Computed values

SevenNet-0 (machine-learned potential) run on barium gold phosphide (Ba2AuP) (R3m, #160) finished: formation enthalpy = -0.9 eV/atom
r2SCAN+SOC run on Ta-Ir compound TaIr (P4/mmm, #123) finished: formation enthalpy = -0.6 eV/atom